Calculated properties

C on Si's site near the interface of SiO2 on 4H-SiC(11-20), 0.6 Å into the amorphous SiO2 from interface 2, at a site bonded to 1 C + 3 O / HSE06 (remark: one site in one model; a metastable level; this method missed its lab check) / thermodynamic charge-state transition energy (+2/+1) measured from the valence band top of 4H-SiC: 0.56 eV / thermodynamic charge-transition level ε(+2/+1) below the conduction-band minimum of 4H-SiC: 2.57 eV / Fermi level above the amorphous SiO2 VBM at which charge states +2 and +1 have equal formation energy: 2.68 eV / CTL (+2/+1) depth below the a-SiO2 CBM: 4.79 eV / thermodynamic charge-state transition energy (+1/0) measured from the valence band top of 4H-SiC: 0.24 eV / thermodynamic charge-transition level ε(+1/0) below the conduction-band minimum of 4H-SiC: 2.90 eV